Simulation summary

| crystal | symmetry | case | theory | remark | surface energy [J/m2] |
|---|---|---|---|---|---|
| rhombohedral AsBGaSb(11-20) surface | R3m | t_film = 7.7 Å | PBE+D3 | doubtful: it includes the strain energy of another functional's geometry | 0.87 |
| orthorhombic Hg2Te3Zn(010) surface | Imm2 | t_film = 20.0 Å | PET-OMat-S (machine-learned potential) | - | 0.11 |
| tetragonal LaNbO8Si2(100) surface | I-4m2 | t_film = 3.5 Å | SevenNet-0 (machine-learned potential) | - | 0.59 |
| trigonal Al2GaN3(11-20) surface | P-3m1 | t_film = 8.7 Å | r²SCAN+rVV10 | doubtful: it includes the strain energy of another functional's geometry | 3.18 |
| TaNbC | P3m1 | (11-20) surface, 4.7 Å film | PBEsol | - | 3.48 |
| orthorhombic IrPt2(001) surface | Immm | t_film = 12.5 Å | MACE-MPA-0 (machine-learned potential) | - | 1.98 |
| MnP-type platinum silicide(001) surface | - | t_film = 9.0 Å | PBEsol | doubtful: it includes the strain energy of another functional's geometry | 1.74 |
| orthorhombic ordered Ta0.25Nb0.75N(100) surface | Imm2 | t_film = 5.9 Å | r2SCAN | doubtful: it includes the strain energy of another functional's geometry | 2.81 |
| orthorhombic B2FeNi(010) surface | Amm2 | t_film = 8.6 Å | PBEsol | - | 3.30 |
| hexagonal C2WZr(11-20) surface | P-6m2 | t_film = 9.3 Å | LDA | doubtful: it includes the strain energy of another functional's geometry | 3.89 |
| rhombohedral ordered Cd0.5Hg0.5S0.5Te0.5(11-20) surface | R3m | t_film = 8.7 Å | r2SCAN | - | 0.16 |
| hexagonal AlCu(11-20) surface | P-6m2 | t_film = 12.4 Å | EAM (force field) | - | 1.42 |